DFT results

CsOsF6 (R-3m)
functional: r2SCAN shifted to the HSE06 gap
RI at 589 nm (polarization ⊥ c): 1.57
refractive index nc at 589 nm: 1.58